At the RPBE level, trigonal CdY2Se4 (space group P3m1, trigonal) (P3m1 site ordering, fraction of unlike pairs = 25%) (remark: doubtful: it includes the strain energy of another functional's geometry) shows an E − E(P-6m2 ordering) of 74.83 meV/atom. According to PET-OMat-S (machine-learned potential), trigonal Mo2HfN3 (space group P-3m1, trigonal) has an E − E(P-6m2 ordering) of -3.709 meV/atom. According to PBE+D3(BJ), orthorhombic PbLi (space group Fdd2, orthorhombic) (remark: doubtful) has an E − E(P-6m2 ordering) of -2.242 meV/atom. At the PET-OMAD-S (machine-learned potential) level, trigonal ordered MoS0.5Se1.5 (space group P3m1, trigonal) (remark: doubtful: it includes the strain energy of another functional's geometry) shows an E − E(P-6m2 ordering) of -2.543 meV/atom. According to MACE-MPA-0 (machine-learned potential), trigonal LaIBr (space group P-3m1, trigonal) (P-3m1 site ordering, fraction of unlike pairs = 10%) (remark: doubtful: it includes the strain energy of another functional's geometry) has an E − E(P-6m2 ordering) of -8.590 meV/atom. At the GFN1-xTB (tight binding) level, trigonal WSSe (space group P-3m1, trigonal) (P-3m1 site ordering, fraction of unlike pairs = 0%) shows an E − E(P-6m2 ordering) of -1.334 meV/atom.